compound, case, theory, remark, nearest-neighbor distance from the molecule's Mo to inhibitor O [Å], h(Mo) of the precursor above the uppermost heavy atom of the unperturbed layer [Å], net QTAIM (Bader) charge of the adsorbed species [e]
amorphous SiO2 surface with an OH density of 4.1 nm⁻², "MoCl5 adsorbed on a full inhibitor layer of acetic acid (bound by AcOH + OH* → C2H3O2* + H2O; 3.4 per nm²), 1.45 nm² supercell", r2SCAN+rVV10, one patch of a glass that a learned potential made; the slab has a lower form, 2.13, 0.5, -0.12